According to DFT (r2SCAN), LiSr2IrO6 (space group I4/m) has a density of 6.47 g/cm³, an energy above competing phases of -21 meV/atom and a cohesive energy of 4.95 eV/atom.

According to hybrid DFT (HSE06), Ba3GeO5 (space group P4/ncc) has an energy of formation of -2.6 eV/atom.

According to DFT (r2SCAN), the (1 3 2) face of Ru6Ti3ScSi2 (space group Immm) has a work function of 4.3 eV.

According to DFT (r2SCAN), AlNi2Ho2 (space group Immm) (remark: 4f levels left out) has a calculated band gap of 0.0 eV.

According to DFT (r2SCAN), the (010) surface of Ba24SbN7F24 (space group Cm) (remark: perhaps lowered by a distortion) has a surface energy of 0.5 J/m2.

At the r2SCAN+U level, Ti2Al6Mg6SrO20 (space group R-3) shows a bulk modulus of 173 GPa.

At the optB86b-vdW level, Er2GeI2 (space group R-3m) (remark: 4f moments left out) shows a net moment of 0.0 μB/atom.

At the r2SCAN+U level, WNbGaO6 (space group Cc) shows an energy of formation of -2.3 eV/atom.

According to DFT (PBEsol), AlCoNb (space group Cmcm) has a calculated band gap of 0.0 eV.

According to DFT (r2SCAN), RuTh6Sb2 (space group P-62m) has a density of 11.07 g/cm³, an energy above competing phases of -10 meV/atom, a cohesive energy of 5.88 eV/atom and a states at Fermi level of 0.96 per eV per atom.

According to DFT (r2SCAN), La2O2Te (space group I4/mmm) has a calculated least direct gap of 2.58 eV and a calculated band gap with spin-orbit coupling of 2.27 eV.

At the DFT (r2SCAN) level, Nb2Ti2HfC4As (space group R-3m) shows an energy of formation of -0.9 eV/atom.

According to hybrid DFT (HSE06), MgSnB2O6 (space group R-3) has a calculated least direct gap of 5.93 eV.

According to DFT (r2SCAN), PtPdSi2 (space group Pmn21) has a net moment of 0.0 μB/atom.

At the DFT (r2SCAN) level, the (100) surface of ZnSiP2 (space group Pca21) shows a surface energy of 1.1 J/m2.

At the r2SCAN+U level, NiBF5 (space group I-4) shows a density of 3.45 g/cm³ and an energy above competing phases of 12 meV/atom.

According to DFT (r2SCAN), L21 GaTiFe2 has a net moment of 0.9 μB/atom.

According to DFT (r2SCAN), the (1 1 -1) face of GaYCaGeO6 (space group Pm) has a surface energy of 1.5 J/m2.

At the DFT (r2SCAN) level, Ti29N31 (space group P-1) shows an energy of formation of -1.9 eV/atom.

According to DFT (r2SCAN), the (3 1 0) face of Cd12Mg17 (space group I-43m) has a surface energy of 0.6 J/m2.

At the r2SCAN+rVV10 level, the (2 1 1) face of IrF3 (space group Im-3) shows an ionization energy of 7.3 eV.

At the DFT (r2SCAN) level, W7Ti30N39 (space group P-31m) shows a calculated band gap of 0.0 eV.

According to r2SCANh, TaCeBaKO6 (space group F-43m) has a calculated least direct gap of 3.40 eV, a calculated band gap with spin-orbit coupling of 3.32 eV, a density of 6.55 g/cm³ and an energy above competing phases of 14 meV/atom.

According to DFT (r2SCAN), PbLi2Te2 (space group P-3m1) has a density of 5.60 g/cm³, an energy above competing phases of 23 meV/atom and a cohesive energy of 3.00 eV/atom.

According to hybrid DFT (HSE06), H2Si2O3 (space group R-3m) has a calculated least direct gap of 8.14 eV.